Computed values

When a neutral Pb-on-S antisite (next to 6 Pb) in PbSnS2 (R-3m) (32-atom cell) is calculated with r2SCAN+rVV10 (remark: doubtful: the moment doesn't fit the electron count, so bands are partly filled on this k-mesh), the net spin moment of the cell is 0.516 μB and the largest spin moment on one atom is 0.059 μB. We ran LDA on the CoNb (001) surface (Pnma) (7.5 Å film) (remark: doubtful: it includes the strain energy of another functional's geometry) and found that its surface energy is 2.9 J/m². We ran PET-OMAD-S (machine-learned potential) on ordered ScSbSe₀.₇₅S₀.₂₅ (I4mm) and found that its volume is 22 Å³ per atom. When the (100) surface of K3NiO2 (P42/mnm) (12.0 Å film) is calculated with r²SCAN, the density of states within about 0.2 eV of the Fermi level is 0.354 states/eV per atom, the spin polarisation near the Fermi level is -98.66 % and the largest spin moment on one atom is 0.908 μB. When the Co₂RuSc₃Sn₃ (101̄0) surface (P6̄2m) (12.8 Å film) is calculated with HSE06, the calculated band gap is 0.0 eV. When a sheet of ISY (Pmmn) (2 layers) is calculated with LDA, the mean electron mass is 0.53 electron masses. We ran SG4 on the Bi₂SeTe₂ (100) surface (P2₁/m) (12.3 Å film) (remark: doubtful: it includes the strain energy of another functional's geometry) and found that its surface energy is 0.1 J/m². When F₆InNi (R3̄) is calculated with r²SCAN, the energy of formation is -2.3 eV per atom. When the CrRu₂ (100) surface (C2/m) (13.9 Å film) is calculated with v2-sregTM, the density of states within about 0.2 eV of the Fermi level is 1.112 states/eV per atom. We ran r²SCAN on MnPd₁₄Ti (P4/mmm) and found that its density of states within about 0.4 eV of the Fermi level is 0.966 states/eV per atom, its spin polarisation near the Fermi level is -8.97 % and its largest spin moment on one atom is 4.248 μB. When the AuMgPdY (110) surface (F4̄3m) (7.2 Å film) is calculated with r²SCAN, the work function is 3.4 eV. We ran PBEsol on a neutral niobium vacancy (site 1 of 3) in ordered Ta₀.₅Nb₁.₅O₅ (P1) (28-atom cell, from the pure elements) (remark: doubtful: it relaxed to a cell whose proportions differ from the given one's by over 8%) and found that its defect formation energy is 12.3 eV. We ran r2SCAN+SOC on La₃Pd (Cmcm) and found that its density of states within about 0.4 eV of the Fermi level is 1.274 states/eV per atom. We ran r²SCAN on a neutral zinc vacancy (site 2 of 5) in MgS₅TeZn₅ (P3m1) (48-atom cell) (remark: doubtful) and found that its net spin moment of the cell is 0.222 μB and its largest spin moment on one atom is 0.097 μB. When a sheet of Sb₃Se₄ (C2/m) (1 layer) is calculated with r2SCAN+D3(BJ), the calculated band gap is 0.0 eV. We ran PBEsol on a neutral sulfur vacancy (site 5 of 5) in Cd₆HgS₅Se₂ (R3m) (42-atom cell, from the pure elements) and found that its defect formation energy is 2.7 eV.